Q: What does r²SCAN give for Pca2₁ HfO2 with 6.25% Al on cation sites, compensated by vacancies on 1.56% of O sites ((111) film at +1% biaxial strain, one quasi-random Hf30Al2O63 cell, single domain, axis 1 the long one and 3 along the polarization as counted from fluorite) (remark: not checked against measurements)?
A: The elastic constant C44 is 80 GPa, the elastic constant C55 is 48 GPa and the elastic constant C66 is 97 GPa.

Task: estimate the ωB97M-V//ωB97X-D3(BJ) result for the gas-phase dissociation BMe2I → BMe2 + I (remark: not checked against measurements).
Answer: bond dissociation energy at 0 K 3.68 eV

Q: What does r2SCAN ΔSCF on r2SCAN+rVV10 geometries give for a surface Rh atom (bonded to H and 9 Rh, and to C of the adsorbate; 0.1 Å above the adsorbate-free surface's top heavy atom) beside intact adsorbed CH2 on pristine rhodium (111) substrate (coverage 1.01 per nm²) (remark: at best metastable, as a reacted form is lower)?
A: The core-level Rh 3d5/2 binding energy (from the Fermi level, calibrated to one measured line) is 307.14 eV, the core-level Rh 3d5/2 binding-energy shift (relative to the substrate's own line) is -0.08 eV, the initial-state part of the Rh 3d5/2 shift (relative to the substrate's own line) is -0.20 eV and the final-state (screening) part of the Rh 3d5/2 shift (relative to the substrate's own line) is 0.12 eV.

Task: estimate the ωB97X-D3(BJ) result for the transition structure for formation of W(C2H5)F5 and Zn(C2H5)F via gas-phase ligand exchange of WF6 with Zn(C2H5)2 (singlet path).
Answer: magnitude of the imaginary frequency 103 cm-1 and total Hirshfeld charge on the first reactant's atoms -0.08 e

Q: What does r2SCAN on r2SCAN+rVV10 geometries give for an N atom (in C6H17N2OZr; bonded to 2 C and Zr, and to Zr of the surface) of the adsorbed product of the step O-Zr(NEtMe)3* + H2O → O-Zr(NEtMe)2(OH)* + HNEtMe (earlier: Zr(NEtMe)4 binds at O-H and loses NEtMe as HNEtMe) on hydroxylated monoclinic ZrO2(-111), with 4.5 bridging OH per nm² (coverage 0.75 per nm²) (remark: the product may have lower forms)?
A: The Bader charge of N (ground state) is -1.30 e, the Bader charge of N (with the core hole, counting its charge) is -1.22 e and the adsorbate's gain of Bader electrons with the core hole (which overstates the charge transfer) is 0.22.

Q: What does ωB97M-V//ωB97X-D3(BJ) give for gaseous GaCl2(NMe3) (name: dichloro(trimethylamine)gallium)?
A: The change in the cation's energy on relaxing from the neutral's geometry is -1.30 eV and the change in the anion's energy on relaxing from the neutral's geometry is -1.00 eV.

Q: What does r2SCAN+rVV10 give for Mo(NMe2)4 adsorbed on TiN(111), with a full layer of O in the places of the next N (coverage 1.08 per nm², intact) (remark: an idealized termination; a bond of the surface opens)?
A: The deformation energy of the surface is 1.51 eV, the deformation energy of the adsorbate is 0.99 eV, the interaction energy of the deformed adsorbate and surface is -4.10 eV and the nonlocal dispersion term of the adsorption energy is -0.80 eV.

Q: What does PBEsol + Boltzmann transport with a constant mean free path give for In3Pt2 (space group P-3m1) (r2SCAN structure) (remark: the same calculation in r2SCAN missed its lab check)?
A: The apparent carrier density from the size of the mean Hall coefficient at 295 K is 1.41 ×10²² cm⁻³ and the Hall mobility at 295 K per nm of mean free path is 2.45 cm²/(V s).

Q: What does r2SCAN+rVV10 give for the reaction Si-O + NH3 → Si-NH2 + H-O of one molecule with one Si-O bond in organosilicate glass (SiCOH) with CH2 as a quarter of its bridges (modelled as Si32C16O48H32) (at one 1.62 Å bond picked for a low product, with the attacked Si bonded to 4 O, and the leaving O to 2 Si at an angle of 131° to the bond, at the transition state) (remark: the glass is a bond-switching model)?
A: The imaginary wavenumber with the rest of the glass held still is 399 cm-1, the distance from the attacked Si to the leaving O is 1.84 Å, the distance from the attacked Si to the molecule's N is 1.83 Å, the distance from the molecule's N to the transferred H is 1.74 Å and the distance from the leaving O to the transferred H is 1.04 Å.

Q: What does r2SCAN on r2SCAN+rVV10 geometries give for a surface Mo atom (bonded to O and 10 Mo; 1.2 Å below the surface's top heavy atom; one of 8 alike) of Mo(110)-(2×1) with 0.5 ML of O in threefold hollow sites?
A: The Bader charge of Mo (ground state) is 0.37 e and the Bader charge of Mo (with the core hole, counting its charge) is -0.07 e.

Task: estimate the harmonic transition-state theory on rev-vdW-DF2 result for hydrogen transfer from adsorbed Si3H8 to the Si-terminated TiSi(210) surface (b < c < a setting) to form adsorbed SiH3SiHSiH3 (remark: this method missed its lab check on barriers; an adsorbate has partly split; it probably has a faster way to split).
Answer: log10 of the forward rate constant in s⁻¹ (200 °C) 8.9, log10 of the forward rate constant in s⁻¹ (300 °C) 9.6 and log10 of the forward rate constant in s⁻¹ (400 °C) 10.2

Task: estimate the rev-vdW-DF2//r2SCAN+rVV10 result for the reaction OH(surface) + 1/2 Br2(g) → Br(surface) + 1/2 O2(g) + 1/2 H2(g) on InGaZnO4 (amorphous, OH-terminated, rearranged) with Br substituted for OH at an areal density of 1.7 nm⁻² (1.16 nm² cell) (remark: not checked against measurements; one patch of a glass that a learned potential made).
Answer: mean reaction energy (from zero up to this coverage) 1.05 eV